HSE gives SrPtAs in P-6m2, #187 a D(E) averaged from about 0.2 eV below to about 0.2 eV above EF of 0.385 states/eV per atom and a mean Fermi speed of 7.496 10⁵ m/s.
DFT-LDA gives a (100) slab of MgHfBi (approximately 11 Å in thickness, {110}-oriented in the parent tetragonal frame, mercury in place of the outermost magnesium) a D(E) averaged from about 0.2 eV below to about 0.2 eV above EF of 0.419 states/eV per atom.
r²SCAN+SOC gives the (010) surface of La3Pd3Ge in Imm2 (8.6 Å film) a D(E) averaged from about 0.2 eV below to about 0.2 eV above EF of 0.688 states/eV per atom.
rev-vdW-DF2 predicts that the (1 0 0) surface of NbPd8 in I4/mmm, #139 (16.5 Å thick layer) has a D(E) averaged from about 0.2 eV below to about 0.2 eV above EF of 0.968 states/eV per atom.
optPBE-vdW gives the (0 0 1) surface of UTcC2 in Pnma, #62 (16.4 Å thick layer) a D(E) averaged from about 0.2 eV below to about 0.2 eV above EF of 1.446 states/eV per atom.
r²SCAN gives the (11-20) surface of Co4PtNi2 in R3m, #160 (3.8 Å thick layer) a D(E) averaged from about 0.2 eV below to about 0.2 eV above EF of 0.845 states/eV per atom, a spin polarization around the Fermi energy of -63.35 % and a max. atomic spin moment ms of 2.176 μB.
r²SCAN predicts that the (0 1 0) surface of HfTiN2 in Pmmn, #59 (8.7 Å thick layer) has a D(E) averaged from about 0.2 eV below to about 0.2 eV above EF of 0.410 states/eV per atom.
GGA-PBEsol predicts that the (100) surface of La4InTe3 in I4/mmm (16.0 Å film) has a D(E) averaged from about 0.2 eV below to about 0.2 eV above EF of 0.484 states/eV per atom.
HSE predicts that the (10-11) surface of Pt2Au3 in R-3m, #166 (4.9 Å thick layer) has a D(E) averaged from about 0.2 eV below to about 0.2 eV above EF of 0.443 states/eV per atom.
r²SCAN+rVV10 gives the (1 0 1) surface of NiCu4Al5 in P4/mmm, #123 (8.7 Å thick layer) (remark: doubtful) a D(E) averaged from about 0.2 eV below to about 0.2 eV above EF of 0.263 states/eV per atom.
r²SCAN predicts that the (1 1 0) surface of Sc5Ag4In in P4/mmm, #123 (9.6 Å thick layer) has a D(E) averaged from about 0.2 eV below to about 0.2 eV above EF of 0.877 states/eV per atom.
DFT-LDA predicts that the (1 1 0) surface of NbRh2Al in P4/mmm, #123 (4.1 Å thick layer) has a D(E) averaged from about 0.2 eV below to about 0.2 eV above EF of 0.981 states/eV per atom.
r²SCAN gives Sr2In3Bi2 in C2/m a D(E) averaged from about 0.2 eV below to about 0.2 eV above EF of 0.423 states/eV per atom.
HSE gives the (1 1 0) surface of Zr6C3O2 in C2/m, #12 (14.1 Å thick layer) a D(E) averaged from about 0.2 eV below to about 0.2 eV above EF of 0.320 states/eV per atom.
r²SCAN+SOC gives the (0 1 0) surface of CaAu3Sn3 in P2_1/m, #11 (9.4 Å thick layer) a D(E) averaged from about 0.2 eV below to about 0.2 eV above EF of 0.369 states/eV per atom.
DFT-LDA gives CuAs2Se in P3m1, #156 a D(E) averaged from about 0.2 eV below to about 0.2 eV above EF of 0.410 states/eV per atom, a mean Fermi speed of 5.544 10⁵ m/s, a polycrystalline shear modulus in the Voigt-Reuss-Hill approximation of 27.81 GPa, a Hill-averaged Young's modulus of 72.82 GPa, a C11 of 106.7 GPa and a C12 of 43.71 GPa.